Crystal & Symmetry & Case & Theory & Remark & Result \\
\hline
InGa3Se2S2 & P3m1 & +3% uniaxial strain along [1-100], other dimensions held & MACE-MPA-0+D3(BJ) (machine-learned potential) & - & elastic strain energy 5.578 meV atom⁻¹; uniaxial stress (+ tensile, − compressive) 2.361 GPa \\
VWSeTe3 & P3m1 & (0001) plane strained biaxially by +1.2% & LDA & - & calculated band gap Eg 0.00 eV \\
intermetallic Ni3Fe & P-6m2 & - & SCAN & doubtful: it includes the strain energy of another functional's geometry & heat of formation -0.02 eV/atom \\
YAlN2 (yttrium aluminum nitride) & R-3m & - & PET-OMat-S (machine-learned potential) & - & cell volume per atom 11.5 Å^3/atom \\